Within HSE, AcAs (Fm-3m) is found to have a calculated band-gap energy of 0.43 eV.